[rVV10] Pt4TiSe10 (P-3m1), Se_Pt^{0} (site 2 of 2), 45-atom supercell: DOS near EF (about ±0.4 eV) = 0.339 states/eV per atom
[r2SCAN] MnAl (manganese aluminum) (Pm-3m), Co_Al, site fraction 1/16: cell parameter a = 3.030 Å, avg. dopant–NN distance (8 neighbors) = 2.609 Å, ΔV/V (per-atom volumes) = -0.140 %
[HSE12s] CaLi2I4(1 1 0) slab (C2/m), 17.3 Å thin film: calculated lowest direct bandgap = 4.960 eV
[r2SCAN+D3(BJ)+SOC] In2GaNSb2 (P3m1), (11-20) surface, 8.2 Å film: conduction band minimum below the vacuum level = 4.4 eV
[r2SCAN] MgZrZn2 (P4/mmm), (110) surface, 10.9 Å film: E_vac − EF = 3.9 eV
[MVS] NbVO4 (C2/m): magnetic moment per atom = 0.3 μB per atom
[LDA] HfSr2Te4(1 0 0) slab (Pbam), 8.2 Å thin film: IP = 4.8 eV
[LDA] Sn3Cu4AgNi8 (Pmmm), Mn_Ni (next to 2 Ag, 4 Cu, 4 Ni and 2 Sn), site fraction 1/16: DOS near EF (about ±0.4 eV) = 0.524 states/eV per atom, DOS spin polarization near EF = -7.59 %, total spin moment ms of the cell = 3.477 μB, highest spin magnetic moment among all atomic sites = 3.726 μB
[HSE06] PtYSi (Pnma): DOS near EF (about ±0.4 eV) = 0.310 states/eV per atom
[PBEsol] Pd3Co4 (Immm): magnetic moment per atom = 1.1 μB per atom
[r2SCAN] SrRuNiO6 (P312), (11-20) surface, 10.0 Å film: γ_surf = 0.8 J m⁻²
[r2SCAN] RhRb3F6 (P-1), V_F^{0} (site 1 of 3), 30-atom cell, chemical potentials of the pure elements: formation energy = 4.4 eV
[r2SCAN] Cu2Pd2Ba3(0 1 0) slab (C2/m), 6.6 Å thin film: DOS near EF (about ±0.2 eV) = 0.630 states/eV per atom
[RPA@r2SCAN] V2NiRh (Cmcm): mixing energy relative to VRh and VNi in the Cmmm structure = 0.927 meV per atom
[BEEF-vdW] 1T-platinum disulphide, Sb_S, site fraction 1/18: calculated energy of the lowest unoccupied state relative to the highest occupied state = 0.000 eV
[HSE03] RhPCl2, two-dimensional structure: calculated widest DOS gap near the Fermi level EF = 2.975 eV, calculated energy of the lowest unoccupied state relative to the highest occupied state = 2.975 eV